Simulation summary

r2SCAN+rVV10 gives a surface Ru atom (bonded to 9 Ru, and to F of the adsorbate; level with the adsorbate-free surface's top heavy atom; one of 3 alike) beside reacted SF4 (split into F3S (on Ru) and F (on Ru)) on bare Ru(0001) (coverage 0.99 per nm²) (remark: other products may be lower) a min. Ru-Ru bond distance of 2.58 Å, a longest Ru–Ru bond of 2.73 Å and a Ru–F bond length to the adsorbate of 2.25 Å.